We ran r²SCAN on MnFeIr2 (space group P4/mmm) and found that its magnetic moment per atom is 0.16 Bohr magnetons per atom.
When tetragonal Ca2TiIr4Ge3 (space group P-4m2, No. 115) is calculated with r²SCAN, the minimum Ir–Ge interatomic distance is 2.47 Å, the minimum Ti–Ir interatomic distance is 2.53 Å and the minimum Ca–Ge interatomic distance is 3.14 Å.
We ran r²SCAN on orthorhombic SrRhAs2 (space group Imm2, No. 44) and found that its position of the reflectivity dip is 660 nm and its minimum reflectance of the dip is 39 %.
We ran HSE06 on Cs4Ti3S14 (space group C2/c) and found that its calculated E_gap is 2.28 eV.
When hexagonal Rh3Sb (space group P63/mmc, No. 194) is calculated with r²SCAN, the perceptual lightness L* is 85, the a* is -2, the color parameter b* is 6 and the C* is 7.
We ran r²SCAN on Dy2Ni12P7 (space group P-6) and found that its occupation n_5d per Dy atom is 2.5, its band center ε_5d − EF of occupied Dy states is -3.69 eV, its occupation n_3d per Ni atom is 8.8, its band center ε_3d − EF of occupied Ni states is -2.47 eV, its occupation n_3p per P atom is 3.8 and its band center ε_3p − EF of occupied P states is -5.40 eV.
We ran r²SCAN+rVV10 on Cs2Ce2NpS6 (space group C2/m) and found that its avg. Bader vol. (Cs) is 38.4 Å³, its avg. Bader vol. (Ce) is 20.6 Å³, its avg. Bader vol. (Np) is 19.5 Å³ and its avg. Bader vol. (S) is 34.3 Å³.
When orthorhombic MnV2O5 (space group Cmcm, No. 63) is calculated with r²SCAN+U, the slope of Eg versus pressure is -13.2 meV/GPa, the calculated derivative of the band gap with respect to ln V is 2.18 eV, the calculated hydrostatic deformation potential of the lowest direct gap (dE/d ln V) is 2.25 eV, the d ln M/d ln V is 0.21 and the bulk modulus of elasticity is 165 GPa.
When C14H12N6S2 (space group P-1) is calculated with r²SCAN+rVV10, the hole effective mass at 13° from [1−10] is 3.9 mₑ and the effective mass of holes at 28° to the a-axis is 20 mₑ.
When Ba2SrPt2 (space group P4/mbm) is calculated with r²SCAN, the magnitude of e²qQ/h at the Sr site is 32.2 MHz and the highest NQR transition frequency for Sr is 5.37 MHz.
When hexagonal La8C3N (space group P63mc, No. 186) is calculated with r²SCAN, the plasma energy is 1.31 eV, the rms electron group velocity at EF is 1.98 ×10⁵ m/s, the product of electrical resistivity ρ and carrier mean free path λ is 65.1 ×10⁻¹⁶ Ω m², the ωp,min is 0.86 eV, the maximum plasma energy ħω_p is 1.49 eV and the ρλ along the most favorable axis is 53.2 ×10⁻¹⁶ Ω m².
When Sn-119 Moessbauer spectrometry of orthorhombic Mn3Sn2 (space group Pnma, No. 62) is calculated with r²SCAN, the site-averaged isomer shift δIS (CaSnO3 or SnO2 reference) is 1.80 mm/s.